compound & space group & case & functional & γ_surf [J/m^2] \\
\hline
(1 1 0) Sr3CaS4 surface & P4/mmm, No. 123 & 11.8 Å thick film & MACE-MPA-0 (machine-learned potential) & 0.39 \\